DFT results

| crystal | system | functional | remark | binding energy (positive if they attract) (Ca_Hf(-2) + Ca_Hf(0) → Ca_Hf–Ca_Hf(-2)) [eV] |
|---|---|---|---|---|
| m-HfO₂ | Ca-on-Hf substitution paired with a Ca-on-Hf substitution | DFT (r2SCAN) | the host may rearrange around Ca_Hf–Ca_Hf(-2); the host may rearrange around Ca_Hf(0) | 0.91 |